Simulation summary

Tl<sub>4</sub>Sb<sub>4</sub>TeS<sub>7</sub> (space group R3m, No. 160) | vdW-DF-cx | theoretical band gap 0.6 eV
Zn<sub>3</sub>HfO<sub>5</sub> (space group Pca2<sub>1</sub>, No. 29) | r2SCAN | theoretical band gap 1.5 eV
K<sub>3</sub>Fe<sub>2</sub>Co<sub>4</sub>As<sub>6</sub> (space group C2/m, No. 12) | r2SCAN | theoretical band gap 0.0 eV
MgIn<sub>2</sub>SiN<sub>4</sub> (space group Pna2<sub>1</sub>, No. 33) | r2SCAN | theoretical band gap 1.7 eV
CuHfVO<sub>5</sub> (space group P-3m1, No. 164) | r2SCAN | theoretical band gap 0.7 eV
LiAl(SeO4)2 (space group P-4) | r2SCAN | theoretical band gap 4.8 eV
Fe3Ge (space group Pmmn) | r2SCAN | theoretical band gap 0.0 eV
HgAs<sub>2</sub>S<sub>4</sub> (space group C2, No. 5) | HSE06 | theoretical band gap 2.6 eV
Rb<sub>2</sub>GeF<sub>6</sub> (space group Cc, No. 9) | DD-RSH-CAM with spin-orbit coupling | theoretical band gap 10.3 eV
Cu<sub>2</sub>AgIn<sub>3</sub> (space group P31m, No. 157) | r2SCAN | theoretical band gap 0.0 eV
ScGaSiO<sub>5</sub> (space group C2/m, No. 12), treated as non-magnetic | r2SCAN | theoretical band gap 4.4 eV
FeScTaO5 (space group Cmc21) | r2SCAN+U | theoretical band gap 2.4 eV
Ba<sub>2</sub>Cu<sub>2</sub>Se<sub>3</sub> (space group Pbam, No. 55) | r2SCAN | theoretical band gap 1.1 eV
Mg<sub>2</sub>Cr<sub>5</sub>C<sub>3</sub> (space group I4/mmm, No. 139) | r2SCAN | theoretical band gap 0.0 eV
SiSeBr2 (space group Pna21) | HSE06 | theoretical band gap 4.6 eV
Ni<sub>2</sub>Au (space group P-3, No. 147) | r2SCAN | theoretical band gap 0.0 eV